DFT results

Task: estimate the DFT-PBEsol result for an isolated sheet of ZrSeS (remark: doubtful).
Answer: CBM depth below vacuum 5.2 eV

Task: estimate the DFT-HSE06 result for an isolated sheet of Bi₂Te₂S.
Answer: CBM depth below vacuum 4.4 eV

Q: What does DFT (LDA) give for an isolated sheet of ZrTiN₂I₂ (Pmm2, no. 25) (2 layers) (remark: doubtful)?
A: The CBM depth below vacuum is 5.3 eV.

Task: estimate the DFT-PBE result for a (112̄0)-oriented surface of InGaS₃ (R3c, no. 161) (6.4 Å film).
Answer: CBM depth below vacuum 4.9 eV

Task: estimate the DFT-HSE06 result for a sheet of 3R-WS2 (R3m) (2 layers) (remark: doubtful).
Answer: CBM depth below vacuum 3.6 eV

Q: What does DFT-PBEsol give for the (100) surface of YSc2InN4 (I-4m2) (4.6 Å film)?
A: The CBM depth below vacuum is 2.6 eV.

When Si3N4 (amorphous) is measured, the electron affinity is 2.1 eV.
Q: What does DFT (LDA) give for a (0001)-oriented surface of beta-trisilicon tetranitride (7.3 Å film)?
A: The CBM depth below vacuum is 4.2 eV.

Experimentally, TiO2 (anatase, I41/amd) has an electron affinity of 4.1 eV (conduction band minimum relative to vacuum).
Q: What does WC give for a (110)-oriented surface of titanium(IV) oxide (anatase) (4.0 Å film)?
A: The CBM depth below vacuum is 4.2 eV.

In the lab, SnO2 (P42/mnm) shows an electron affinity of 4.3 eV.
Task: estimate the revPBE+D3(BJ) result for the (001) surface of rutile SnO2 (P42/mnm) (4.8 Å film).
Answer: CBM depth below vacuum 6.0 eV

Task: estimate the DFT (LDA) result for a (111)-oriented surface of plumbous fluoride (PbF₂) (Fm3̄m, no. 225) (13.6 Å film).
Answer: CBM depth below vacuum 2.8 eV

Task: estimate the DFT-PBE result for a (110)-oriented surface of nantokite (copper monochloride) (9.6 Å film) (remark: doubtful: the cells may differ in a second way, such as a distortion that only some of them made, so their differences needn't come from the stated change).
Answer: CBM depth below vacuum 4.1 eV

Experimentally, ZrO2 (phase not stated) has an electron affinity of 2.07 eV.
Q: What does DFT-PBEsol give for the (100) surface of ZrO2 (Pca21) (10.6 Å film)?
A: The CBM depth below vacuum is 3.4 eV.